DFT results

substitutional Hf on the Ti site in amorphous Ru50Ti50, average over sites by RPBE on r2SCAN geometries (remark: not checked against measurements; a learned potential made the glass; some hops don't start from their lowest state; only 1 site gave a value; sites were chosen for an easy hop of the host's atom) => Eb(solute–V_Ti), neighbouring pair, positive for attraction -0.04 eV, migration barrier into a neighboring Ti vacancy 0.45 eV
Ga on Ti's site in amorphous TiB2, mean over sites by r2SCAN meta-GGA (remark: not checked against measurements; a learned potential made the glass; some hops differ from the host atom's; sites were chosen for an easy hop of the host's atom) => Eb(solute–V_Ti), neighbouring pair, positive for attraction 0.26 eV